Simulation summary

Sn$_{2}$HfS$_{5}$Se (Cm); r2SCAN+rVV10 (remark: doubtful: it includes the strain energy of another functional's geometry); energy of mixing from Hf3S5Se and Sn3S5Se in the Cm structure: 30.35 meV/atom